Q: What does revPBE+D3(BJ) give for the (100) surface of GeSiO4 [P-421m] (6.5 Å film) (remark: doubtful: it includes the strain energy of another functional's geometry)?
A: The surface energy is 1.4 J/m2.

Q: What does PBE give for O substituting for N (site 3 of 3) in Sc4AlN5 [R-3m] (1 in 20)?
A: The theoretical widest gap near the Fermi level is 0.208 eV and the theoretical gap between filled and empty levels is 0.000 eV.

Q: What does PBE give for rhombohedral ScF$_3$ [R$\bar{3}$c] (remark: doubtful)?
A: The highest zone-centre vibration of the computed cell is 622.7 cm⁻¹.

Q: What does MACE-MPA-0 (machine-learned potential) give for a neutral N vacancy (next to 1 Ge and 3 Si) in GeSi2N4 [Imma] (28-atom cell, from the pure elements)?
A: The formation energy is 3.9 eV.

Q: What does PBE give for BaSrF$_2$I$_2$ [Imma]?
A: The lattice constant a is 6.249 Å, the lattice constant b is 6.257 Å and the lattice constant c is 18.99 Å.

Task: estimate the PBEsol result for an ultrathin sheet of SnPb$_3$S$_2$Se$_2$.
Answer: mean distance to the nearest neighbour 2.691 Å, height between the outermost atoms 2.828 Å, lattice constant a 8.455 Å, lattice constant b 8.550 Å, mean distance from Sn to its 3 nearest neighbours 2.701 Å and mean distance from Pb to its 3 nearest neighbours 2.871 Å

Task: estimate the PBEsol result for a Li-on-Ni substitution in Pt$_3$NiAl$_4$ [R3] (1 in every 4 substituted).
Answer: density of states within about 0.4 eV of the Fermi level 0.155 states/eV per atom

Task: estimate the PBEsol result for Na8TiSiO8 [P1].
Answer: energy of mixing from Na4SiO4 and Na4TiO4 in the P-1 structure 3.514 meV/atom

Q: What does PBE+D3(BJ) give for an ultrathin sheet of CdSnS$_2$ [R3m] (2L)?
A: The mean electron effective mass is 0.47 m_e.

Q: What does LDA give for a (100)-oriented surface of C54 TiSi$_2$ [Fddd] (3.6 Å thick) (remark: doubtful: it includes the strain energy of another functional's geometry)?
A: The surface energy is 2.2 J/m2.

Q: What does r²SCAN give for a (110)-oriented surface of HfS$_2$ [I$\bar{4}$2d] (5.8 Å thick) (remark: doubtful: the cells may differ in a second way, such as a distortion that only some of them made, so their differences needn't come from the stated change)?
A: The electron affinity is 4.6 eV.

Task: estimate the PBEsol result for Mg$_3$Zn$_2$CdTe$_6$ [P31m].
Answer: hole mass (harmonic mean over directions) 0.277 m_e, shear modulus (Hill average) 14.40 GPa, Young's modulus (Hill average) 38.65 GPa, highest zone-centre vibration of the computed cell 256.9 cm⁻¹, energy of mixing from MgZnTe2 and MgCdTe2 in the P3m1 structure -3.527 meV/atom and Poisson's ratio (Hill average) 0.342